DFT results

bare NiSi(010), in the setting Pnma, whose b is the shortest axis, surface Ni atom (bonded to 5 Si, and to Al of the adsorbate; 0.2 Å below the adsorbate-free surface's top heavy atom) beside intact adsorbed AlMe2(OiPr), coverage 0.44 per nm²
functional: r²SCAN+rVV10
remark: the thin slab distorts; the surface is metastable, as it has a lower form; at best metastable, as a reacted form is lower
shortest bond length Ni-Si: 2.26 Å
longest bond length Ni-Si: 2.65 Å
bond length Ni-Al (to the adsorbate): 2.40 Å